Calculated properties

| Formula | Case | Functional | Remark | Result |
|---|---|---|---|---|
| Au_i in amorphous Ru₈₀P₂₀ | inserted into the largest voids, then relaxed, average over sites | r²SCAN | not checked against measurements; a learned potential made the glass; other atoms move most in some hops | transition-state solution energy for the easiest hop, relative to bulk gold 3.44 eV |
| an extra Mo atom in amorphous TiB2 | relaxed from the largest voids, mean over sites | PBEsol on r2SCAN geometries | the same calculation in r2SCAN missed its lab check; a learned potential made the glass; the glass settled further at some sites; an estimate, as the glass settled further at some sites; single hops understate the barrier to diffusion | transition-state solution energy for the easiest hop, relative to bulk molybdenum 1.65 eV |